First-principles data

When YAgS2 (P-3m1) is calculated with DFT (PBEsol), the m_e* is 0.41 m_e.
We ran rVV10 on BaSn2I6 (R-3m) and found that its m_e* is 0.35 m_e.
We ran HSE03 on KNa2TlBrCl3 (Pm) and found that its m_e* is 0.75 m_e.
When NaSbW2O8 (I-4) is calculated with DFT (PBEsol), the m_e* is 1.08 m_e.
When Zn6S2SeTe3 (P3m1) is calculated with r2SCAN meta-GGA, the m_e* is 0.15 m_e.
We ran r2SCAN meta-GGA on BeZn3S4 (I-42m) and found that its m_e* is 0.24 m_e.
When Li2SnGeSe2S2 (Fmm2) is calculated with r²SCAN+SOC, the m_e* is 0.50 m_e.
We ran r2SCAN meta-GGA on CuHg2AlS4 (I-42m) and found that its m_e* is 0.11 m_e.